DFT results

güggenite (Cu₂MgO₃) by r2SCAN+U -> formation energy -1.54 eV/atom
rhombohedral ordered Mg₀.₈Cd₀.₂Se (R3m) by r2SCAN+rVV10 -> formation energy -1.30 eV/atom
orthorhombic GeSiZr (Cmcm) by r2SCAN -> formation energy -0.65 eV/atom
cubic Cu₄HgY (F4̄3m) by r2SCAN -> formation energy -0.25 eV/atom